Calculations on TiSnO4 (space group Pca21) (2 + 2 superlattice) with DFT (PBEsol) yield a mean atomic volume of 11.0 Å3/atom.

With r2SCAN meta-GGA, we obtain for ZrHf₂GeN₄O₂ (space group P4mm, No. 99) (superlattice period 2 + 2) a mean atomic volume of 16.3 Å3/atom.

With PET-OMat-S (machine-learned potential), we obtain for Rh2PtTi2Al2 (space group R3m) (1 + 1 superlattice) a mean atomic volume of 15.8 Å3/atom.

Calculations on CuNaClI (space group P3m1, No. 156) with HSE06 hybrid DFT yield a mean atomic volume of 29.6 Å3/atom.